DFT results

At the optB88-vdW//r2SCAN+rVV10 level, the reaction AlMe2(OiPr) → AlMe(OiPr)* + Me* (AlMe2(OiPr) = isopropoxodimethylaluminium) at a full inhibitor layer of acetic acid (bound by AcOH → C2H3O2* + ½ H2; 7.6 per nm²), less one molecule per cell, on clean (0001) surface of ruthenium (1.57 nm² supercell) (remark: not checked against measurements) shows a reaction energy (from the separated reactants to the adsorbed products) of -1.68 eV.
According to RPBE//rev-vdW-DF2, the reaction Mo(C2H5)I3* + H* → MoI3* + C2H6* on the Mo(110) surface (remark: this method puts whole depositions too far uphill; a bond is so stretched that an adsorbate may be little more than its pieces) has a reaction energy (each species adsorbed separately) of -0.06 eV.